At the r2SCAN meta-GGA level, orthorhombic BaIrK2O5 (Immm) shows a lattice parameter a of 3.846 Å, a unit-cell parameter b of 5.909 Å, a c-axis length of 12.58 Å, a ρ_calc of 5.665 g cm⁻³, a ⟨dNN⟩ of 2.203 Å and a shortest center-to-vertex distance in the Ir coordination polyhedron of 1.923 Å.
At the HSE06 hybrid DFT level, BaAg2MnTe4 (I222) shows a calculated Eg of 0.00 eV.